Computed values

Task: estimate the r2SCAN+U result for monoclinic Fe2 Lu1 O4 [C2/m, monoclinic].
Answer: N_5d(EF) of Lu in states/(eV·Lu atom) 0.002, N_4f(EF) of Lu in states/(eV·Lu atom) 0.00, N_3d(EF) of Fe in states/(eV·Fe atom) 0.41 and N_2p(EF) of O in states/(eV·O atom) 0.037

Q: What does r2SCAN give for MgWB4 [P6/mmm]?
A: The N_5d(EF) of W in states/(eV·W atom) is 0.40 and the N_2p(EF) of B in states/(eV·B atom) is 0.083.

Q: What does r2SCAN give for hexagonal Ag2 Ge1 Y6 [P-62m, hexagonal]?
A: The N_4d(EF) of Y in states/(eV·Y atom) is 0.80, the N_4d(EF) of Ag in states/(eV·Ag atom) is 0.052, the N_4s(EF) of Ge in states/(eV·Ge atom) is 0.010 and the N_4p(EF) of Ge in states/(eV·Ge atom) is 0.13.

Task: estimate the r2SCAN+rVV10 result for AuF5 [C2/c].
Answer: N_5d(EF) of Au in states/(eV·Au atom) 0.75 and N_2p(EF) of F in states/(eV·F atom) 0.40

Task: estimate the r2SCAN result for Ta2CoSi2 [C2/m].
Answer: N_5d(EF) of Ta in states/(eV·Ta atom) 0.39, N_3d(EF) of Co in states/(eV·Co atom) 0.41 and N_3p(EF) of Si in states/(eV·Si atom) 0.052

Task: estimate the r2SCAN+rVV10 result for monoclinic Ag1 Cr1 Rb1 Te3 [P2₁/m, monoclinic].
Answer: N_4d(EF) of Ag in states/(eV·Ag atom) 0.098, N_3d(EF) of Cr in states/(eV·Cr atom) 0.20, N_5s(EF) of Te in states/(eV·Te atom) 0.007 and N_5p(EF) of Te in states/(eV·Te atom) 0.42

Q: What does r2SCAN give for HfRhAu2 [Pmmn]?
A: The N_5d(EF) of Hf in states/(eV·Hf atom) is 0.61, the N_4d(EF) of Rh in states/(eV·Rh atom) is 0.58 and the N_5d(EF) of Au in states/(eV·Au atom) is 0.077.

Task: estimate the r2SCAN+rVV10 result for InCrTe4 [C2/m].
Answer: N_5s(EF) of In in states/(eV·In atom) 0.043, N_5p(EF) of In in states/(eV·In atom) 0.14, N_3d(EF) of Cr in states/(eV·Cr atom) 0.27, N_5s(EF) of Te in states/(eV·Te atom) 0.017 and N_5p(EF) of Te in states/(eV·Te atom) 0.66